Simulation summary

Calculations on Mn3B7O13F boracite with r2SCAN+U yield a m_e* in the ab plane of 0.91 m_0 and an electron mass parallel to the c-axis of 0.93 m_0.
Calculations on NH4Sb(PO4)F·H2O (space group No. 2) with r2SCAN+rVV10 yield an effective electron mass at 5° to the b* axis of 0.98 m_0, an electron mass in a direction 10° away from the perpendicular to the b–c plane of 1.1 m_0 and an electron effective mass at 8° from the c axis of 1.3 m_0.
With r2SCAN+rVV10, we obtain for LiYPaS4 (space group Imma) an a-axis electron effective mass of 0.70 m_0, an electron mass parallel to the c-axis of 1.3 m_0 and an electron effective mass along the b axis of 1.4 m_0.
Calculations on NbIrSe4 (space group No. 8) with r2SCAN+rVV10 yield an electron effective mass along the b axis of 0.32 m_0, an effective mass of electrons at an angle of 23° to [10−1] of 1.0 m_0 and an effective mass of electrons at an angle of 20° to [101] of 5.1 m_0.